Simulation summary

| Formula | Space group | Case | Method | Result |
|---|---|---|---|---|
| Ga5AlP6 | P3m1 | - | PBEsol | lattice constant a 3.849 Å; lattice constant c 18.86 Å; density 3.854 g/cm³; mean distance to the nearest neighbour 2.356 Å |
| TiBiO3 | No. 221 | under 4 GPa pressure | PBEsol | lattice constant a 3.893 Å; density 8.582 g/cm³; mean distance to the nearest neighbour 2.108 Å; shortest distance from O to its first shell of neighbours 1.946 Å; longest distance from O to its first shell of neighbours 1.946 Å; change in volume -1.952 % |